First-principles data

1. intermediate in the aqueous cleavage of the Si-O bond of Si(OH)3-OGa(OH)2(H2O) (a cluster model of a silicate of Ga) by F⁻, 3 further explicit waters, etchant at 1 mol/L, associative path; at this point: adduct: ωB97M-V/SMD//B3LYP-D4 Si(central)–O(leaving) Wiberg index 0.46, intrinsic atomic orbital partial charge on the central silicon atom 1.92 e, IAO charge on the leaving O -0.84 e, Wiberg bond order of the new Si–F bond 0.49
2. gas-phase dissociation YCl3(NHMe2) → YCl2(NHMe2) + Cl: PBE0-D3(BJ)//ωB97X-D3(BJ) (remark: not checked against measurements) bond dissociation energy at 0 K 5.65 eV
3. Mo(110): cyclo[C(CH2CH3)CH2CH2CHCHCH]* → cyclo[C(CH2CH3)CH2CHCHCHCH]* + H*: RPBE//rev-vdW-DF2 transition-state energy relative to the adsorbed reactant 0.20 eV, saddle-point energy with respect to the gaseous reactant -0.44 eV
4. MeSH adsorbed on bare Cu(111), molecularly adsorbed at 1.14 per nm²: vdW-DF2 (remark: the same calculation in r2SCAN+rVV10 missed its lab check) adsorption energy, negative when adsorption is favourable -0.44 eV
5. rutile TiO2 with 2 Y for Ti and 1 O vacancy in 8 formula units, lowest arrangement found, (110) film clamped to the lattice of RuO2, space group Cm, the ideal rutile cell's axes a ≤ b: DFT (LDA) (remark: the same calculation in PBEsol on the r2SCAN+rVV10 structure missed its lab check; the rutile cell is partly reconstructed; for one orientation of the dopants) ε_∞ along a 5.37, relative permittivity at optical frequencies for E ∥ b 5.68, optical permittivity ε_∞ along c 6.06
6. indium gallium zinc oxide (ZnInGaO4) [R3m], vanadium at the Zn position, atoms exchanged with reservoirs of the pure elements: r²SCAN with HSE06 band edges (remark: an unsure finite-size correction; not checked against measurements) formation energy with the Fermi level at midgap -4.50 eV, thermodynamically stable charge state at E_F = E_VBM + E_g/2 3 e
7. unsupported 6-cation-layer (001) slab cleaved from ferroelectric o-HfO2 (Pca21), polar axis c, 1×2 cell, with 2 × (OH⁻ added on the positive face and H⁺ added on the negative face), doped with 1 Al for Hf and 1 interstitial H per 52 Å² cell, dopants in the outermost cation layer at the polarization's negative face: PBEsol on r²SCAN+rVV10 geometries (remark: not checked against measurements) energy to incorporate Al from α-Al₂O₃ and H2O while expelling monoclinic HfO2 -0.931 eV per Al
8. Si dangling bond with two C back-bonds and one N back-bond near the nitridated SiO2/4H-SiC(11-20) interface, 0.6 Å into the 4H-SiC from interface 1, total charge 0, reaction: Si-H + NH3 → Si-NH2 + H2: r²SCAN+rVV10 (remark: one path at one site in one model; a lower spin state wasn't relaxed; not checked against measurements) forward energy barrier 3.54 eV, E_TS − E_FS 4.26 eV
9. gallium nitride (GaN), interstitial H (H_i), charge 0, spin 1/2, about C3v symmetry, nucleus: N with 4 Ga at 1.94 to 1.96 Å, 2.43 Å from the atom with the most spin, mean of 3 alike: r²SCAN on HSE06 geometries (remark: this charge is never the stable one) e²Qq/h (¹⁴N) -0.09 MHz, spin density integrated over the atom's Voronoi cell 0.045 electrons
10. 2×1-reconstructed Si(100) with both atoms of each dimer terminated by one H apiece, MoO2Cl2 adsorbed on a full inhibitor layer of butylphosphonic acid (bound by BuPO3H2 + H* → PC4H10O3* + H2; 5.1 per nm²), less one molecule per cell,, simulation cell cross-section 1.18 nm²: transition-state theory on HSE06-D3(BJ)//r²SCAN+rVV10 (remark: not checked against measurements; with estimated vibrations) E_a(molecular desorption, 400 °C) in the Arrhenius rate law 0.86 eV, lg(k_des/s⁻¹), molecular desorption, T = 250 °C 9.1, lg(k_des/s⁻¹), molecular desorption, T = 400 °C 11.0, lg(k_des/s⁻¹), molecular desorption, T = 550 °C 12.1
11. gaseous Si(nPr)F2, name: difluoro(propyl)silicon: PBE0-D3(BJ)//ωB97X-D3(BJ) (remark: not checked against measurements) IP_vert 8.57 eV, adiabatic ionization energy 7.18 eV, vertical EA 0.80 eV, vertical photodetachment energy of the anion 2.07 eV
12. a 3-atom Ir cluster on bare monoclinic HfO2(-111), unreacted with the surface: r²SCAN+rVV10 (remark: this method missed its lab check; rests on an intact structure that is metastable against reacting with the surface) energy of the heaped or upright form less the flat-lying form -0.69 eV
13. gas-phase Os(OH)3⁺ production via e⁻ + Os(OH)4 → Os(OH)3⁺ + OH + 2e⁻: CCSD(T)//ωB97X-D3(BJ) (remark: not checked against measurements; a ground state's spin is unsure) thermochemical threshold E_th(0 K) 11.11 eV
14. amorphous mixed oxide of indium, gallium and zinc in the atomic proportions 1:3:2, O atom (bonded to 2 Ga and 1 Zn at 1.80 to 2.03 Å), quenched structure 4, no defects: DFT-r2SCAN (remark: such values missed their lab check; a learned potential made the glass) NQCC C_Q for ¹⁷O 6.09 MHz, EFG asymmetry parameter η 0.21
15. V_O near the interface of SiO2 and Si3N4, with SiO2 on top, layer: amorphous SiO2, distance from interface 1: 1.5 Å, bonded atoms: 2 Si: HISS (remark: one site in one model; a metastable level in HSE06; the carrier is trapped on other atoms nearby; not converged with the cell's size; the same calculation in HSE06 missed its lab check) (+2/+1) charge transition level above the VBM of amorphous Si3N4 1.58 eV
16. gas-phase dissociation Ru(EtCp)Et(CO)2 → Ru(EtCp)(CO)2 + C2H5: ωB97M-V//ωB97X-D3(BJ) (remark: not checked against measurements) bond dissociation energy at 0 K 2.20 eV